{"compound": "zinc-blende GaAs", "space_group": "F-43m", "system": "Sn on Ga's site next to a vacancy of Ga, charge 0, spin 1, about Cs symmetry, nucleus: As with 3 Ga at 2.44 to 2.46 Å, with the most spin", "method": "hybrid DFT (HSE06)", "remark": "probably depends on the cell's size; the isotropic part lacks core polarization; in a test radical the isotropic part was over 25% off the all-electron value", "⁷⁵As hyperfine principal component A_1 (ordered by increasing magnitude) [MHz]": 114, "intermediate-magnitude principal value of the ⁷⁵As hyperfine tensor [MHz]": 119, "largest-magnitude principal value of the ⁷⁵As hyperfine tensor [MHz]": 314}